{"formula": "interstitial H in amorphous In-Ga-Zn-O with an In:Ga:Zn atomic ratio of 2:1:1", "case": "sample #7 (171 atoms), Fermi level at the CBM, relative to ½H₂", "xc": "DD-PBE0", "remark": "a learned potential made the glass; the activation energy is too high, to judge by measurements", "E_f + Em (lowest formation energy, long-range migration barrier), q = +1 [eV]": 0.33}
{"formula": "Si₂N₂O", "sg": "Cmc2₁", "case": "complex formed by a carbon substitutional on nitrogen and a nitrogen-on-oxygen antisite, minimum-energy configuration at every charge state", "xc": "r2SCAN meta-GGA", "remark": "not checked against measurements", "relaxation volume at charge -1, Fermi level at the top of the valence band [Å^3]": 9.9, "relaxation volume in charge state -1 with the Fermi level at the conduction band minimum [Å^3]": -0.7}
{"formula": "ordered Sc₀.₁₂₅Al₀.₈₇₅N", "sg": "Cm", "case": "platinum substitutional on scandium, chemically ordered alloy", "xc": "HSE06 hybrid DFT", "remark": "spin-orbit coupling matters here, and is left out; less sure for a partly filled d or f shell; the host's gap may be too narrow", "(1-/2-) CTL above the VBM [eV]": 3.70, "(1-/2-) CTL below the CBM [eV]": 1.64, "(2-/3-) CTL above the VBM [eV]": 4.31, "(2-/3-) CTL below the CBM [eV]": 1.03}
{"formula": "non-crystalline In-Zn oxide of metal composition In:Zn = 2:1", "case": "Zn atom (bonded to 5 O at 1.94 to 2.16 Å), pristine structure from quench run 3", "xc": "r2SCAN with semicore states", "remark": "such values missed their lab check; a learned potential made the glass", "C_Q (e²qQ/h) of ⁶⁷Zn [MHz]": -18.2}
{"formula": "HfZrO4", "sg": "Pc", "case": "Ga on Hf's site next to Y on Hf's site, polar orthorhombic phase, Hf and Zr in alternate (001) planes, charge -1, spin 1/2, about C1 symmetry", "xc": "r2SCAN on HSE06 geometries", "remark": "a lower, rearranged state exists", "summed spin population Σρ(Ga) [electrons]": -0.01, "summed spin population Σρ(Hf) [electrons]": 0.00, "summed spin population Σρ(O) [electrons]": 1.03, "summed spin population Σρ(Y) [electrons]": 0.00, "summed spin population Σρ(Zr) [electrons]": -0.01}
{"formula": "amorphous Al₂O₃ film on amorphous In₃GaZn₂O₈", "case": "Al atom (bonded to 5 O at 1.79 to 1.94 Å; 2.3 Å from the defect's centre; 5.5 Å into the amorphous Al2O3 from the other interface) at an O vacancy (charge 0; 4.2 Å into the amorphous Al2O3 from the interface) in a stack", "xc": "PBEsol ΔSCF on HSE06 geometries", "remark": "atoms' shifts narrowly missed their lab check; one small model of the interface; the frozen core made Al's shifts 12% off in test molecules", "Al 2p binding energy shift relative to the average inside the defect-free amorphous Al₂O₃ [eV]": -0.02, "Al 2p initial-state shift with respect to the average binding energy in the interior of the amorphous Al₂O₃ without the defect [eV]": 0.14, "final-state contribution to the Al 2p core-level shift relative to the mean line inside defect-free amorphous Al₂O₃ [eV]": -0.16}
{"formula": "TiC", "sg": "Fm-3m", "case": "lithium impurity atoms dissolved, rich limits from the elemental reference phases or the onset of spontaneous vacancy formation, neglecting secondary compound phases", "xc": "PBEsol on r2SCAN geometries", "remark": "the same calculation in r2SCAN missed its lab check; this route is in doubt", "equilibrium activation energy for diffusion by the Ti vacancy mechanism, relative to its most stable site (Ti-rich limit) [eV]": 9.22, "equilibrium activation energy for diffusion by the Ti vacancy mechanism, relative to its most stable site (C-rich limit) [eV]": 7.88}
{"formula": "fluorine-terminated silicon (111) with one Si-F bond per top-layer atom", "case": "etch step (*Si)SiF3 + Cl2(g) → *SiCl + SiClF3(g) (Cl2 breaking the last Si-Si back bond; once the site has reacted with 2 F2), in-plane cell area of 1.15 nm²", "xc": "rev-vdW-DF2//r2SCAN+rVV10", "remark": "not checked against measurements; an adsorbed atom starts beneath the surface; may include the relief of strain in an etched pit", "reaction energy from separated reactants to separated products [eV]": -3.22}